DFT results

| Crystal | System | Theory | Remark | Result |
|---|---|---|---|---|
| organosilicate glass (SiCOH) with one methyl group to each Si (modelled as Si22C22O33H66) | reaction Si-O + H2O → Si-OH + H-O of one molecule with one Si-O bond, at one 1.62 Å bond picked for a low transition state, with the attacked Si bonded to 3 O and 1 C, and the leaving O to 2 Si at an angle of 152° to the bond | transition-state theory on r²SCAN+rVV10 | not checked against measurements; the glass is a bond-switching model; no tunnelling or back reaction | log10 of the prefactor in s⁻¹ (including the zero-point term, 900 °C) 12.5 |
| a-SiC:H with 42 at.% H (modeled as Si₄₀C₄₄H₆₀) | reaction Si-CH3 + NH3 → Si-NH2 + CH4 of one molecule with one Si-CH3 bond, one 1.85 Å bond, chosen for its low-lying saddle point, between the attacked Si (bonded to 4 C) and the leaving C (bonded to 3 H and 1 Si, at 105°, 111° and 116° to the bond) | transition-state theory on r²SCAN+rVV10 | not checked against measurements; the glass is a bond-switching model; no tunnelling or back reaction | log10 of the prefactor in s⁻¹ (including the zero-point term, 900 °C) 12.1 |
| methyl-terminated OSG (SiCOH) with Me/Si ≈ 0.67 (Si₂₇C₁₈O₄₅H₅₄ cell) | reaction Si-O + NH3 → Si-NH2 + H-O of one molecule with one Si-O bond, one bond chosen as representative, 1.61 Å long, coordination 4 O at the attacked Si and 2 Si at the leaving O, angle at that O 139° | transition-state theory on r²SCAN+rVV10 | not checked against measurements; the glass is a bond-switching model; no tunnelling or back reaction | log10 of the prefactor in s⁻¹ (including the zero-point term, 900 °C) 11.6 |
| Si₃₆O₇₅H₆ model of amorphous SiO₂ with a 1:6 OH-to-Si ratio | reaction Si-O + H2O → Si-OH + H-O of one molecule with one Si-O bond, for one 1.63 Å Si–O bond chosen for its low-energy transition state, attacked Si coordinated by 4 O, leaving O by 2 Si, Si–O–Si angle 138° | transition-state theory on r²SCAN+rVV10 | not checked against measurements; the glass is a bond-switching model; no tunnelling or back reaction | log10 of the prefactor in s⁻¹ (including the zero-point term, 25 °C) 12.9; log10 of the rate constant in s⁻¹ (once the molecule is beside the bond, 400 °C) 6.4; log10 of the rate per bond in s⁻¹ (in equilibrium with the gas at 1 bar, 400 °C) 2.7; log10 of the prefactor in s⁻¹ (including the zero-point term, 400 °C) 12.0; log10 of the rate constant in s⁻¹ (once the molecule is beside the bond, 900 °C) 8.5; log10 of the rate per bond in s⁻¹ (in equilibrium with the gas at 1 bar, 900 °C) 3.8 |